Within hybrid DFT (HSE06), CuBaTeF (P4/nmm) is found to have an electronic permittivity of 5.67, a refractive index of 2.38, a birefringence of 0.406, a reflectance below the gap of 0.167 and an electronic polarisability of 13.4 Å³ per formula unit.
Al₂C₃N₆ (R-3c) was studied in DFT (r2SCAN) (remark: without LO-TO splitting), where its highest zone-center phonon equals 2316 cm⁻¹.
Within DFT (r2SCAN), GaHf₂N (P6₃/mmc) is found to have a plasma energy of 4.4 eV, a root mean square Fermi speed of 0.63 ×10⁶ m/s, a states of both spins at Fermi level of 0.30 per eV per atom, an electron phonon coupling lambda of 0.39, a transport electron phonon coupling of 0.41 and a phonon energy below which half of the transport coupling lies of 16 meV.
La₄N₂Se₃ (C2/c) (absolute temperature 600 K) was studied in r2SCAN+rVV10, where its median free path (heat carriers) equals 13 nm, its median speed (heat carriers) equals 2.2 km/s and its median lifetime (heat carriers) equals 5.1 ps.